amorphous SiO2 with 4.1 OH per nm², reaction O-H* + O-Nb(OEt)4* → (O)2Nb(OEt)3* + EtOH (later ligand exchange; following O-H* + Nb(OEt)5 → O-Nb(OEt)4* + EtOH; the grafted Nb is bonded to one O and one OH of the surface), 1.45 nm² cell
functional: HSE06-D3(BJ)//r2SCAN+rVV10
remark: not checked against measurements; one patch of a glass that a learned potential made
energy of the separated products relative to the initial state: 0.75 eV
best-site reaction energy to the separated products: 0.54 eV
ΔE<sub>rxn</sub> to the adsorbed products, prior to product desorption: -0.57 eV
energy required to desorb the gaseous product: 1.32 eV

*Al(N(CH<sub>3</sub>)<sub>2</sub>)3F → *Al(N(CH<sub>3</sub>)<sub>2</sub>)3 + *F on RuAl(110) (Al/Ru termination)
functional: optB88-vdW//rev-vdW-DF2
remark: this method puts whole depositions too far uphill
reaction energy at infinite separation of the adsorbed species: 0.42 eV

unmodified β-Ga<sub>2</sub>O<sub>3</sub>(010) surface, ligand transfer O* + Hhfac → O-H* + hfac*, which hands hfac to a top Ga atom (originally bonded to 3 O), periodic surface cell, 1.37 nm² in area
functional: RPBE//r2SCAN+rVV10
remark: not checked against measurements; the surface is metastable, as it has a lower form
reaction energy from the separated reactants to the product, in the surface's lowest form found: -1.81 eV

surface Al(CH<sub>3</sub>)<sub>2</sub> splitting into Al(CH<sub>3</sub>) and CH<sub>3</sub>, all adsorbed, on Al/Rh-terminated RhAl(110) precovered with 8.9 C per nm², slab area 1.01 × 10⁻¹⁴ cm² per cell
functional: RPBE//rev-vdW-DF2
remark: this method puts whole depositions too far uphill; the surface itself rearranges; the layer rearranges into a lower form than its reference; the layer has a lower arrangement that the search missed; may include a further rebuilding of the surface; the layer is metastable
reaction energy at infinite separation of the adsorbed species: -0.69 eV

the reaction Al(Me-amd)I* → Al(Me-amd)* + I* on Al/Cu-terminated θ-CuAl2(101), Me-amd: N,N'-dimethylacetamidinate
functional: optB88-vdW//rev-vdW-DF2
remark: this method puts whole depositions too far uphill
reaction energy at infinite separation of the adsorbed species: 0.01 eV

the reaction AlH(CH3)2* → Al(CH3)2* + H* on Al-terminated γ-TiAl(110) precovered with 10.2 CH3 per nm², 1.37 nm² cell
functional: r2SCAN+rVV10//rev-vdW-DF2
remark: this method puts whole depositions too far uphill; the surface itself rearranges; an adsorbed state may be short-lived; it may split as it lands; a bond is so stretched that an adsorbate may be little more than its pieces; the layer rearranges into a higher form than its reference, and a lower one may exist; the layer rearranges into a lower form than its reference; the layer has a lower arrangement that the search missed; may include a further rebuilding of the surface; the slab's lower magnetic state isn't used
reaction energy at infinite separation of the adsorbed species: -0.50 eV

amorphous SiOCN with 11% H (modelled as Si40O40N18C10H14), reaction Si-N + CH3OH → Si-OCH3 + H-N of one molecule with one Si-N bond, at one 1.74 Å bond picked as typical, with the attacked Si bonded to 2 O and 2 N, and the leaving N to 3 Si at angles of 107° and 124° to the bond
functional: PBE0-D3(BJ) on r2SCAN+rVV10 geometries
remark: the same calculation in r2SCAN+rVV10 missed its lab check on reaction energies; the glass is a bond-switching model
energy change on reaction, starting from the free gas and the gas-free glass (negative when favoured): 1.05 eV

the reaction CH3NH2* → CH3* + NH2* on Al/Cu-terminated η2-CuAl(001) (axes b < c < a)
functional: rev-vdW-DF2
remark: not checked against measurements
reaction energy at infinite separation of the adsorbed species: -0.96 eV

hydroxylated monoclinic HfO<sub>2</sub>(-111) surface with terminal and bridging OH densities of 2.3 and 2.3 nm⁻², respectively, reaction O-H* + Sb(OEt)3 → O-Sb(OEt)2* + EtOH (first ligand exchange), slab model with a 1.31 nm² lateral cell
functional: HSE06-D3(BJ)//r2SCAN+rVV10
remark: not checked against measurements
reaction energy at the most stable site found, from separated reactants to separated products: -1.97 eV

fragmentation Ta(CH<sub>3</sub>O)<sub>4</sub>(NH<sub>3</sub>)(a) → Ta(CH<sub>3</sub>O)<sub>4</sub>(a) + NH<sub>3</sub>(a) on (10-11)-oriented ε-TaN with nitrogen termination
functional: optB88-vdW//rev-vdW-DF2
remark: this method puts whole depositions too far uphill
reaction energy at infinite separation of the adsorbed species: -1.00 eV

the reaction SiH2I2* → SiHI2* + H* on Ni/Si-terminated NiSi(111) precovered with 1.9 dmap per nm², 1.54 nm² cell, dmap: 1-dimethylamino-2-propoxide
functional: rev-vdW-DF2
remark: not checked against measurements; the layer rearranges into a lower form than its reference; the layer has a lower arrangement that the search missed
reaction energy at infinite separation of the adsorbed species: -1.15 eV

loss of one I atom from adsorbed CH<sub>3</sub>CH<sub>2</sub>I to the Mo(110) surface, leaving C<sub>2</sub>H<sub>5</sub>* and I*, at a bromine precoverage of 5.3 atoms per nm², slab area 1.12 × 10⁻¹⁴ cm² per cell
functional: RPBE//rev-vdW-DF2
remark: not checked against measurements; the layer rearranges into a higher form than its reference, and a lower one may exist
reaction energy at infinite separation of the adsorbed species: -0.73 eV

conversion of the ring species cyclo[C(CH<sub>2</sub>CH<sub>3</sub>)CH<sub>2</sub>CH<sub>2</sub>CH<sub>2</sub>CH]* to cyclo[C(CH<sub>2</sub>CH<sub>3</sub>)CH<sub>2</sub>CH<sub>2</sub>CHCH]* with release of H* onto Co/Si-terminated CoSi<sub>2</sub>(110)
functional: r2SCAN+rVV10//rev-vdW-DF2
remark: not checked against measurements
reaction energy at infinite separation of the adsorbed species: 0.28 eV

hydrogenated amorphous SiCN with 21 atomic percent hydrogen (simulated as Si<sub>46</sub>N<sub>32</sub>C<sub>26</sub>H<sub>28</sub>), reaction Si-H + HCl → Si-Cl + H2 of one molecule with one Si-H bond, at one 1.49 Å Si–H bond selected for a low transition-state energy, attacked Si coordinated by 1 H and 3 C, leaving H by 1 Si
functional: rev-vdW-DF2 on r2SCAN+rVV10 geometries
remark: the same calculation in r2SCAN+rVV10 missed its lab check on reaction energies; the glass is a bond-switching model; this glass's gap and easiest reactions may be those of defects
ΔE<sub>r</sub> (free gas + empty glass → reacted glass + free gaseous byproduct, < 0 if favorable): -1.01 eV

the reaction Al(CH3CH(CH2)CH3)(MeCp)* → Al(CH3CH(CH2)CH3)* + (MeCp)* on Al/Sc-terminated Al3Sc(111)
functional: r2SCAN+rVV10//rev-vdW-DF2
remark: this method puts whole depositions too far uphill
reaction energy at infinite separation of the adsorbed species: -0.97 eV

otherwise H-covered Si(001)-2×1, reaction SnH3* + H* → SnH2* + H2(g) (elimination from an adsorbed fragment; the group's H leaves with the other site's H) at the two atoms of one dimer (Si-SnH3 and Si-H), 2.36 nm² cell
functional: HSE06-D3(BJ)//r2SCAN+rVV10
remark: not checked against measurements
best-site reaction energy to the separated products: 1.13 eV